Calculations on a Pd atom occupying a Zn lattice site (Pd$_{\mathrm{Zn}}$) in Ti$_{2}$ZnN MAX phase (1 in 8) with DFT-PBEsol yield a substitution energy of -0.33 eV. Calculations on a Ge atom occupying a Ga lattice site (Ge$_{\mathrm{Ga}}$) (8-fold site) in hexagonal Zr$_{5}$Ga$_{4}$ [P6$_{3}$/mcm] (1 in 16) with DFT-r2SCAN yield a substitution energy of -0.53 eV. Calculations on a Te atom occupying a Br lattice site (Te$_{\mathrm{Br}}$) in triclinic PdSe$_{6}$Br$_{2}$ [P$\bar{1}$] (1 in 6) with DFT (LDA) (remark: doubtful: it includes the strain energy of another functional's geometry) yield a substitution energy of 1.10 eV. Calculations on a Rh atom occupying an As lattice site (Rh$_{\mathrm{As}}$) in luzonite (Cu$_{3}$AsS$_{4}$) (1 in 4) with DFT-PBEsol yield a substitution energy of -0.25 eV. Calculations on a Zn atom occupying a Ge lattice site (Zn$_{\mathrm{Ge}}$) in monoclinic Hf$_{2}$Ti$_{2}$GeSi$_{7}$ [C2] (1 in 4) with rev-vdW-DF2 (remark: doubtful: it includes the strain energy of another functional's geometry) yield a substitution energy of 0.69 eV. With DFT-HSE06, we obtain for a Mg atom occupying a Mo lattice site (Mg$_{\mathrm{Mo}}$) in rhombohedral MoAl$_{5}$ [R$\bar{3}$c] (1 in 8) a substitution energy of 2.89 eV. With PET-OMAD-S (machine-learned potential), we obtain for a La atom occupying an Y lattice site (La$_{\mathrm{Y}}$) (site 2 of 4) in orthorhombic Y$_{4}$CuSn$_{8}$ [Pmm2] (1 in 8) a substitution energy of 0.26 eV. Calculations on Zn substituting for Cu in SrCu4As2 [P42/mnm] (1 in 16) with r2SCAN-L (remark: doubtful: it includes the strain energy of another functional's geometry) yield a substitution energy of -0.01 eV. Calculations on a Si atom occupying a C lattice site (Si$_{\mathrm{C}}$) in trigonal V$_{4}$Au$_{2}$CN [P$\bar{3}$m1] (1 in 4) with DFT-PBEsol yield a substitution energy of 4.01 eV. With DFT-r2SCAN, we obtain for a Co atom occupying a Ni lattice site (Co$_{\mathrm{Ni}}$) in tetragonal TiTaNiAu [P4mm] (1 in 8) a substitution energy of 0.49 eV. Calculations on Zr substituting for Al in Pt3Al [P4/mbm] (1 in 8) with DFT-PBEsol yield a substitution energy of -1.26 eV. Calculations on a Si atom occupying a C lattice site (Si$_{\mathrm{C}}$) (site 1 of 2) in monoclinic Hf$_{4}$NbC$_{2}$N$_{3}$ [Cm] (1 in 6) with DFT-HSE06 yield a substitution energy of 4.22 eV. With PET-OMAD-S (machine-learned potential), we obtain for a Sr atom occupying a Ba lattice site (Sr$_{\mathrm{Ba}}$) (next to 6 Au and 12 Pt) in orthorhombic Ba$_{2}$Pt$_{5}$Au$_{5}$ [Pmmm] (1 in 4) a substitution energy of -0.15 eV. Calculations on a Se atom occupying a P lattice site (Se$_{\mathrm{P}}$) in chalcopyrite cadmium germanium phosphide [I$\bar{4}$2d] (1 in 16) with DFT-r2SCAN yield a substitution energy of 0.42 eV. With DFT-PBEsol, we obtain for Rh substituting for Nb in fergusonite YNbO4 [C2/c] (1 in 4) a substitution energy of 8.90 eV. With SevenNet-l3i5 (machine-learned potential), we obtain for a Zr atom occupying a Ta lattice site (Zr$_{\mathrm{Ta}}$) in anti-CdI2-type tantalum hemicarbide (1 in 18) a substitution energy of 0.19 eV. Calculations on a Cu atom occupying a Zn lattice site (Cu$_{\mathrm{Zn}}$) in cubic UNi$_{4}$Zn [F$\bar{4}$3m] (1 in 4) with PET-OMat-S (machine-learned potential) yield a substitution energy of 0.16 eV. With DFT-PBEsol, we obtain for a Sc atom occupying a Zr lattice site (Sc$_{\mathrm{Zr}}$) in tetragonal ZrPd$_{6}$In [P4/mmm] (1 in 4) a substitution energy of 0.20 eV. Calculations on a Ge atom occupying an Al lattice site (Ge$_{\mathrm{Al}}$) in orthorhombic ScPtGaAl [Cmc2$_{1}$] (1 in 8) with DFT-r2SCAN yield a substitution energy of 0.36 eV. With SevenNet-0 (machine-learned potential), we obtain for a B atom occupying a Ge lattice site (B$_{\mathrm{Ge}}$) in tetragonal copper cadmium germanium selenide (1 in 8) a substitution energy of 0.81 eV. With r2SCAN+D3(BJ), we obtain for a Cl atom occupying a Se lattice site (Cl$_{\mathrm{Se}}$) (site 2 of 5) in trigonal Ga$_{4}$Al$_{4}$Te$_{3}$Se$_{5}$ [P3m1] (1 in 20) (remark: doubtful) a substitution energy of 0.75 eV. Calculations on Pb substituting for Bi in Zr6PdBi2 [P31m] (1 in 6) with DFT-r2SCAN yield a substitution energy of 0.33 eV. With DFT-PBEsol, we obtain for a Sn atom occupying an In lattice site (Sn$_{\mathrm{In}}$) (site 1 of 5) in triclinic In$_{5}$AlP$_{4}$Sb$_{2}$ [P1] (1 in 20) (remark: doubtful) a substitution energy of 0.48 eV. With DFT-PBEsol, we obtain for an Al atom occupying a Sb lattice site (Al$_{\mathrm{Sb}}$) in trigonal Sc$_{10}$Sn$_{3}$Sb$_{3}$ [P31m] (1 in 9) a substitution energy of 1.47 eV.